Calculated properties

crystal; space group; system; functional; result
Ti3V2N5; No. 194; -; DFT (PBEsol); "calculated density 5.84 g cm⁻³; decomposition energy (negative if stable) 70 meV/atom; DOS at the Fermi level 0.48 per eV per atom"
Ga2AlSbTe6; No. 1; -; r2SCAN+rVV10; "calculated density 5.50 g cm⁻³; decomposition energy (negative if stable) 20 meV/atom; E_coh 3.10 eV per atom"
YNiInO5; No. 55; no spin; r2SCAN+U; calculated density 6.10 g cm⁻³
ScZr2NbFe8; No. 160; -; r2SCAN+rVV10; "calculated density 7.40 g cm⁻³; decomposition energy (negative if stable) 11 meV/atom; E_coh 5.35 eV per atom; DOS at the Fermi level 0.59 per eV per atom"
NiMnTe3; No. 148; -; r2SCAN+rVV10; "calculated density 7.13 g cm⁻³; decomposition energy (negative if stable) 110 meV/atom; E_coh 3.44 eV per atom; DOS at the Fermi level 0.56 per eV per atom"
Y3GaO6; Ia-3; -; DFT (r2SCAN); "calculated density 5.27 g cm⁻³; E_coh 6.53 eV per atom"
Mn4AlSnGe; No. 129; -; DFT (r2SCAN); "calculated density 6.56 g cm⁻³; E_coh 3.48 eV per atom; DOS at the Fermi level 0.408 per eV per atom"
LiMn2Pd3; No. 141; -; DFT (r2SCAN); "calculated density 8.28 g cm⁻³; decomposition energy (negative if stable) 87 meV/atom; E_coh 3.81 eV per atom; DOS at the Fermi level 0.37 per eV per atom"